DFT results

Al5Cu2Li3S10 (No. 122); r²SCAN; ΔHf: -1.3 eV/atom